Calculated properties

| compound | system | functional | remark | result |
|---|---|---|---|---|
| Gd-doped wurtzite Al0.75Sc0.25N with Gd on 16.7% of cation sites | stress-free, one quasi-random Al28Sc12Gd8N48 cell, uniform polarization reversal through the layered hexagonal structure | r2SCAN meta-GGA | not checked against measurements | transition-state energy for polarization switching, relative to the initial polar state 151.1 meV per formula unit; energy difference between the reversed and initial states at fixed dopant positions -3.2 meV per formula unit |
| SiCl4 adsorbed on α-cristobalite SiO2(101) with 4.9 Si-H per nm² | coverage 0.61 per nm², intact | r2SCAN+rVV10 | - | shortest non-bonded adsorbate Cl to surface Si distance 3.71 Å; largest change in Si–Cl bond distance upon adsorption 0.001 Å |
| 4H-SiC | N(i)–N(C) center, 4H polytype, charge 0, Cs symmetry, local vibrational mode: the 3rd highest of 5 | r2SCAN meta-GGA | - | harmonic frequency 1025 cm-1; harmonic frequency with ¹⁵N substituted for ¹⁴N at both N atoms of the defect 1000 cm-1 |
| reduced-density amorphous InGaZnO4 (ρ = 5.24 g cm⁻³) | O atom (neighbours Ga at 1.83 Å (which has 4 O), In at 2.09 Å (5 O), In at 2.19 Å (5 O)), defect-free, quenched sample 4, 1 eV broadening, energy scale calibrated to ZnO's measured peak | r2SCAN with a full core hole | such values missed their lab check; a learned potential made the glass | photon energy at which the O K-edge absorption cross section first reaches 0.25 Mb 531.64 eV; intensity-weighted mean energy of the O K-edge absorption (528–548 eV) 538.58 eV; O K-edge XAS peak position (1st of 3 peaks) 533.0 eV; O K-edge NEXAFS peak energy (2nd peak out of 3) 536.7 eV; E_peak (O K-edge absorption, peak 3 of 3) 543.5 eV |
| isolated neutral Cs–La atom pair | lowest electronic state found, spin-unrestricted | scalar-relativistic CCSD(T) | unlike r2SCAN's | twice the total spin projection (2S_z) at 3 Å 2 |
| clean Si(001)-2×1 | reaction SiHCl3(g) → SiCl3* + H* (dissociative adsorption) at the two atoms of one dimer (bare Si and bare Si), 2.36 nm² cell | transition-state theory on RPBE//r2SCAN+rVV10 | r2SCAN+rVV10 missed its lab check on barriers | lg(r/s⁻¹) per free surface site, gas → TS, 1 Torr, 400 °C -3.7; lg(r/s⁻¹) per free surface site, gas → TS, 1 Torr, 600 °C -2.5; lg(r/s⁻¹) per free surface site, gas → TS, 1 Torr, 800 °C -1.7; lg(r/s⁻¹) per free surface site, gas → TS, 1 Torr, 1000 °C -1.1 |
| gaseous tBuCOOH | name: pivalic acid | ωB97X-D3(BJ) | - | Hirshfeld charge per CH3 group 0.02 e; minimum q_Hirshfeld over C atoms not bonded to H -0.01 e; maximum Hirshfeld charge on a single C atom with no attached H 0.21 e; Hirshfeld charge summed over the atoms of the OH moiety 0.01 e; Hirshfeld charge of the O atom with no attached H -0.29 e |
| [Ru(C2H4NO2)2(H2O)2]+ in water | octahedral, doublet, ligand bound by 2 amine N and 2 carboxyl O; ligand, in any protonation state: glycinate | ωB97M-V/SMD//B3LYP-D4 with 12 explicit outer waters | - | Σq_IAO(outer H2O) 0.28 e |